crystal & space group & case & method & remark & substitution energy [eV] \\
\hline
Pd3In & Pm-3m & Nb substituting for In, 1 in 8 & optB88-vdW & doubtful: it includes the strain energy of another functional's geometry & -0.91 \\
In$_3$N$_2$As & P3m1, no. 156 & substitutional gallium on the indium site (site 1 of 6), 1/18 substitution & MACE-MPA-0 (machine-learned potential) & - & -0.85 \\
Al$_3$ZnCu$_4$ & Pmma, no. 51 & substitutional tin on the aluminum site (site 1 of 3), 1/12 substitution & LDA & doubtful: it includes the strain energy of another functional's geometry & 1.52 \\
Sn$_7$Co$_3$ & Im$\bar{3}$m, no. 229 & substitutional gallium on the tin site (7-fold site), 1/28 substitution & HSE06 & doubtful & -0.52 \\
InNi$_4$Zr & F$\bar{4}$3m, no. 216 & substitutional cadmium on the indium site, 1/4 substitution & HSE06 & - & 0.25 \\
CuSr$_2$Si & R3m, no. 160 & substitutional sodium on the strontium site (site 2 of 2), 1/26 substitution & PET-OMAD-S (machine-learned potential) & - & 0.33 \\
AlIn$_5$As$_4$Sb$_2$ & P3m1, no. 156 & substitutional zinc on the indium site (site 2 of 5), 1/15 substitution & GAM & - & 0.54 \\
ordered BaZr$_{0.5}$Ti$_{0.5}$O$_3$ & Fm$\bar{3}$m, no. 225 & substitutional lanthanum on the zirconium site, 1/4 substitution & PBEsol & - & 4.29 \\
SbSeO & - & substitutional tellurium on the antimony site in a sheet, 1/10 substitution & HSE06 & - & 1.69 \\
Al$_4$Mo & Cm, no. 8 & substitutional silver on the molybdenum site (11-fold site), 1/6 substitution & N12 & - & 1.58 \\
Y5Ag & P4/mmm & Sc substituting for Y (site 1 of 3), 1 in 20 & MS-PBEl & doubtful: it includes the strain energy of another functional's geometry & 0.11 \\
Sc$_2$BaS$_3$ & P$\bar{3}$m1, no. 164 & substitutional tantalum on the scandium site, 1/8 substitution & PBEsol & - & 3.13 \\
InV$_4$C$_2$Sb & P$\bar{6}$m2, no. 187 & substitutional zinc on the indium site, 1/4 substitution & r2SCAN+SOC & doubtful: it includes the strain energy of another functional's geometry & 0.23 \\
Ga$_3$In$_4$Ba & P4/mmm, no. 123 & substitutional rubidium on the barium site, 1/4 substitution & r2SCAN & - & 1.32 \\
Pd4Ag5Sn3 & P3m1 & Cd substituting for Ag (site 2 of 5), 1 in 20 & HSE06 & doubtful & -0.12 \\
tritin tetroxide (Sn$_3$O$_4$) & P2$_1$/c, no. 14 & substitutional iridium on the tin site (6-fold site), 1/12 substitution & MS0 & doubtful: it includes the strain energy of another functional's geometry & 3.98 \\
LiNbO3-type ZnTiO3 & R3c & Pb substituting for Zn, 1 in 8 & PBEsol & - & 1.87 \\
Zr5Ir3 & P63/mcm & Rh substituting for Ir, 1 in 12 & HSE06 & doubtful: it includes the strain energy of another functional's geometry & 0.27 \\
Co$_2$Nb & Fd$\bar{3}$m, no. 227 & substitutional indium on the niobium site, 1/8 substitution & HSE06 & doubtful: it includes the strain energy of another functional's geometry & -10.08 \\
Fe$_2$VNb & P4/mmm, no. 123 & substitutional titanium on the vanadium site, 1/8 substitution & r2SCAN+rVV10 & doubtful & -0.25 \\
ordered Pb$_2$SnS$_{0.5}$Te$_{2.5}$ & P3m1, no. 156 & substitutional bismuth on the tellurium site (site 3 of 5), 1/20 substitution & r2SCAN+SOC & doubtful: it includes the strain energy of another functional's geometry & 1.36 \\
strontium orthostannate (Sr$_2$SnO$_4$) & Cmce, no. 64 & substitutional rhenium on the tin site, 1/4 substitution & LDA & doubtful: it includes the strain energy of another functional's geometry & 1.83 \\
Mo$_3$TiS$_2$Se$_6$ & Cm, no. 8 & substitutional arsenic on the sulfur site (next to 3 Mo), 1/4 substitution & r2SCAN+D3(BJ) & - & 1.94 \\
GaTa$_2$C MAX phase & P6$_3$/mmc, no. 194 & substitutional palladium on the tantalum site, 1/16 substitution & r2SCAN & - & 2.13 \\
Ag$_5$Pd$_2$ & C2/m, no. 12 & substitutional copper on the silver site (site 1 of 3), 1/20 substitution & r2SCAN & - & 0.29 \\
TaCu$_2$LiSe$_4$ & P$\bar{4}$2m, no. 111 & substitutional arsenic on the selenium site, 1/16 substitution & mBEEF & doubtful: it includes the strain energy of another functional's geometry & 1.95 \\
Cu$_3$SrSi$_2$ & P6$_3$/mmc, no. 194 & substitutional arsenic on the silicon site, 1/12 substitution & WC & doubtful: it includes the strain energy of another functional's geometry & -0.25 \\
Al6P5As & C222 & Hg substituting for Al (next to 1 As and 3 P), 1 in 24 & PBEsol & - & 2.27 \\
Fe$_5$B$_2$Si & Fmmm, no. 69 & substitutional lead on the iron site (4-fold site), 1/20 substitution & SevenNet-0 (machine-learned potential) & - & 6.13 \\
GaIn$_6$Te$_4$Se$_3$ & Cm, no. 8 & substitutional phosphorus on the selenium site (site 3 of 3), 1/9 substitution & PET-OMAD-S (machine-learned potential) & doubtful & 0.76 \\
CdAg$_2$SiSe$_3$Te & Cm, no. 8 & substitutional mercury on the cadmium site, 1/4 substitution & HSE06 & doubtful: it includes the strain energy of another functional's geometry & 0.82 \\
Ga$_2$InAsSb$_2$ & P3m1, no. 156 & substitutional tin on the antimony site (next to 1 Ga and 3 In), 1/8 substitution & PBEsol & - & 0.43 \\